{"formula": "orthorhombic Ni2LaSbN (100) surface", "sg": "#63", "case": "5.6 Å slab", "xc": "r2SCAN", "DOS within ~0.2 eV of EF [states/eV per atom]": 0.779}
{"formula": "SrAuAg2", "sg": "R3m", "case": "(11-20) surface, 4.7 Å film", "xc": "LDA", "DOS within ~0.2 eV of EF [states/eV per atom]": 0.357}
{"formula": "rhombohedral TaZrHfSe6", "sg": "#146", "case": "two-dimensional crystal, thickness 1 layer", "xc": "rev-vdW-DF2", "DOS within ~0.2 eV of EF [states/eV per atom]": 0.418}
{"formula": "monoclinic IrV9 (110) surface", "sg": "#12", "case": "7.9 Å slab", "xc": "PBEsol", "DOS within ~0.2 eV of EF [states/eV per atom]": 1.350}
{"formula": "monoclinic Y5SiSe5 (100) surface", "sg": "#12", "case": "6.1 Å slab", "xc": "HSE12", "DOS within ~0.2 eV of EF [states/eV per atom]": 0.173}
{"formula": "Sc2SiS", "sg": "R-3m", "case": "(11-20) surface, 9.2 Å film", "xc": "r2SCAN", "DOS within ~0.2 eV of EF [states/eV per atom]": 0.576}
{"formula": "tetragonal NiSc2Mg (110) surface", "sg": "#123", "case": "4.5 Å slab", "xc": "LDA", "DOS within ~0.2 eV of EF [states/eV per atom]": 1.007}
{"formula": "tetragonal PtIr2Ti3 (101) surface", "sg": "#123", "case": "11.1 Å slab", "xc": "rev-vdW-DF2", "DOS within ~0.2 eV of EF [states/eV per atom]": 0.913}
{"formula": "tetragonal Zn2PdTa", "sg": "#123", "xc": "r2SCAN", "DOS within ~0.2 eV of EF [states/eV per atom]": 0.395, "Fermi-surface average of vF [10⁵ m/s]": 5.916}
{"formula": "AuIr2Y3Mg3", "case": "(10-10)-cut slab, thickness ≈ 13 Å, indices referred to the ordered cell, La substituted for the outermost Y", "xc": "HSE06", "DOS within ~0.2 eV of EF [states/eV per atom]": 0.486}
{"formula": "tetragonal CrTa4 (100) surface", "sg": "#87", "case": "3.6 Å slab", "xc": "r2SCAN+rVV10", "DOS within ~0.2 eV of EF [states/eV per atom]": 0.971, "spin polarization P close to the Fermi level [%]": -13.88, "maximum local spin moment [Bohr magnetons]": 3.860}
{"formula": "tetragonal Sn6Fe4Mg (100) surface", "sg": "#121", "case": "9.8 Å slab", "xc": "BEEF-vdW", "DOS within ~0.2 eV of EF [states/eV per atom]": 0.757, "maximum local spin moment [Bohr magnetons]": 2.577}
{"formula": "ZrSc2Mg2", "case": "(001)-cut slab, thickness ≈ 11 Å, indices referred to the ordered cell, Hg substituted for the outermost Mg", "xc": "vdW-DF-cx", "DOS within ~0.2 eV of EF [states/eV per atom]": 1.194}
{"formula": "tetragonal WTi4Ge3 (101) surface", "sg": "#140", "case": "9.0 Å slab", "xc": "r2SCAN+SOC", "DOS within ~0.2 eV of EF [states/eV per atom]": 0.865}
{"formula": "trigonal AlIn2As3 (10-10) surface", "sg": "#164", "case": "13.6 Å slab", "xc": "HSE06", "DOS within ~0.2 eV of EF [states/eV per atom]": 0.221}
{"formula": "triclinic Bi2HgSn2 (100) surface", "sg": "#2", "case": "4.4 Å slab", "xc": "PBEsol", "remark": "doubtful", "DOS within ~0.2 eV of EF [states/eV per atom]": 0.609}
{"formula": "orthorhombic Ce2LiO3H (100) surface", "sg": "#71", "case": "3.4 Å slab", "xc": "PBEsol", "DOS within ~0.2 eV of EF [states/eV per atom]": 1.600, "spin polarization P close to the Fermi level [%]": 97.92, "maximum local spin moment [Bohr magnetons]": 0.738}
{"formula": "monoclinic HgCd5O6 (010) surface", "sg": "#12", "case": "15.0 Å slab", "xc": "r2SCAN", "DOS within ~0.2 eV of EF [states/eV per atom]": 0.141}
{"formula": "In3RhCa3Ge2", "case": "(10-10)-cut slab, thickness ≈ 13 Å, indices referred to the ordered cell, Ba substituted for the outermost Ca", "xc": "LDA", "DOS within ~0.2 eV of EF [states/eV per atom]": 0.641}
{"formula": "cubic Al2IrCr (110) surface", "sg": "#225", "case": "4.2 Å slab", "xc": "r2SCAN", "DOS within ~0.2 eV of EF [states/eV per atom]": 0.521, "spin polarization P close to the Fermi level [%]": -9.74, "maximum local spin moment [Bohr magnetons]": 3.862}
{"formula": "Y2Cu2Ga", "sg": "C2/c", "xc": "rMS-RPBEl", "DOS within ~0.2 eV of EF [states/eV per atom]": 0.658}
{"formula": "tetragonal Ni2V3 (001) surface", "sg": "#139", "case": "9.5 Å slab", "xc": "r2SCAN", "DOS within ~0.2 eV of EF [states/eV per atom]": 1.246}
{"formula": "Fe2Pd8Sb", "sg": "C2/m", "case": "(100) surface, 13.3 Å film", "xc": "HSE06", "DOS within ~0.2 eV of EF [states/eV per atom]": 0.311, "spin polarization P close to the Fermi level [%]": -20.24, "maximum local spin moment [Bohr magnetons]": 3.788}
{"formula": "hexagonal Ga2Pd4LaCa", "sg": "#187", "xc": "PBEsol", "DOS within ~0.2 eV of EF [states/eV per atom]": 0.498, "Hill-averaged shear modulus GH [GPa]": 34.02, "Young's modulus (Voigt–Reuss–Hill average) [GPa]": 89.40, "C11 [GPa]": 160.0, "C12 [GPa]": 79.60, "C13 [GPa]": 47.82}
{"formula": "tetragonal TaTi", "sg": "#129", "xc": "PBEsol", "DOS within ~0.2 eV of EF [states/eV per atom]": 1.790, "Fermi-surface average of vF [10⁵ m/s]": 3.367}
{"formula": "hexagonal AlZn3V3 (0001) surface", "sg": "#176", "case": "4.3 Å slab", "xc": "r2SCAN", "DOS within ~0.2 eV of EF [states/eV per atom]": 0.917}
{"formula": "Si2CGe", "sg": "Cm", "xc": "vdW-DF3-opt2", "DOS within ~0.2 eV of EF [states/eV per atom]": 0.094}
{"formula": "monoclinic BiSn2Ag (001) surface", "sg": "#11", "case": "11.1 Å slab", "xc": "PBEsol", "DOS within ~0.2 eV of EF [states/eV per atom]": 0.430}
{"formula": "monoclinic In3Mg8 (100) surface", "sg": "#12", "case": "9.6 Å slab", "xc": "LDA", "remark": "doubtful", "DOS within ~0.2 eV of EF [states/eV per atom]": 0.557}
{"formula": "orthorhombic CuPt6Co5 (010) surface", "sg": "#65", "case": "11.4 Å slab", "xc": "r2SCAN", "DOS within ~0.2 eV of EF [states/eV per atom]": 0.770, "spin polarization P close to the Fermi level [%]": -59.28, "maximum local spin moment [Bohr magnetons]": 2.276}
{"formula": "Sr2Cu2CoO2S2", "sg": "I4/mmm", "case": "(100) surface, 7.6 Å film", "xc": "r2SCAN", "DOS within ~0.2 eV of EF [states/eV per atom]": 0.140, "spin polarization P close to the Fermi level [%]": -30.21, "maximum local spin moment [Bohr magnetons]": 2.426}
{"formula": "HfTiCu", "case": "(110) film, about 11 Å thick, with Au for the outermost Cu", "xc": "optPBE-vdW", "DOS within ~0.2 eV of EF [states/eV per atom]": 0.890, "spin polarization P close to the Fermi level [%]": 8.38, "maximum local spin moment [Bohr magnetons]": 0.738}